| Compound | Space group | System | Functional | non-dissociative N2 adsorption energy with the RPBE functional [eV] |
|---|---|---|---|---|
| La2PbRh2 | Cmmm | (010) surface plane | RPBE | -0.09 |